First-principles data

When Y3Sc4N7 [R-3m] (ordering with R-3m symmetry, 43% of pairs unlike) is calculated with DFT (LDA) (remark: doubtful: it includes the strain energy of another functional's geometry), the energy relative to the R3m order is -1.236 meV/atom.